formula  symmetry  case  functional  remark  result
tetragonal Au$_{3}$Cu  P4/mmm, No. 123  (110) face, 8.1 Å thick  rev-vdW-DF2  doubtful: it includes the strain energy of another functional's geometry  surface energy 1.36 J/m²
Hf5CP2N2  Cm  -  PET-OMat-S (machine-learned potential)  -  shear modulus (Hill average) 102.9 GPa; Young's modulus (Hill average) 258.7 GPa; highest zone-centre vibration of the computed cell 553.5 cm⁻¹; energy of mixing from Hf5CN4 and Hf5CP4 in the I4/m structure 190.9 meV/atom; Poisson's ratio (Hill average) 0.257; longitudinal speed of sound in a polycrystal 5.248 km/s
Hf4TaS6Te4  P-3m1  I substituting for Te (site 2 of 2), 1 in 16  rev-vdW-DF2  doubtful: it includes the strain energy of another functional's geometry  substitution energy -0.30 eV
Si3C2Ge  I-4m2  (100) surface, 8.2 Å film  revPBE+D3(BJ)  -  work function 4.37 eV
rhombohedral GaP  R3m, No. 160  Zn-on-Ga substitution (Zn$_{Ga}$), (111)-oriented, in-plane biaxial strain of +1.6%, 1 of 16 sites doped  GGA-PBE  -  lattice constant a 3.954 Å; lattice constant c 9.459 Å; mean distance from the doped site to its 4 nearest neighbours 2.393 Å; change in volume per atom -0.143 %
MgCdI$_{4}$  -  neutral Mg antisite on the Cd site (Mg$_{Cd}$) in a sheet, 36-atom host supercell  HSE06 hybrid DFT  -  calculated widest gap near the Fermi level 3.476 eV; calculated gap between filled and empty levels 3.476 eV
C14 HfAl$_{2}$  P6$_{3}$/mmc, No. 194  (10$\bar{1}$0) face, 13.5 Å thick  GGA-PBE  -  density of states within about 0.2 eV of the Fermi level 0.448 states/eV per atom
ilmenite-type ZnGeO$_{3}$  R$\bar{3}$, No. 148  neutral Zn antisite on the Ge site (Zn$_{Ge}$), 40-atom supercell, referenced to the pure elements  AM05  doubtful: it includes the strain energy of another functional's geometry  defect formation energy 4.17 eV